DFT results

[r2SCAN] PtMn2Zr6 (Immm): Curie temperature = 395 K, magnetic ordering temperature in the mean-field approximation = 714 K, Curie–Weiss temperature = 713 K, total magnon bandwidth W_mag = 294 meV, stiffness constant D in the magnon dispersion E = Dq² = 941 meV Å², exchange stiffness A = 5.0 pJ/m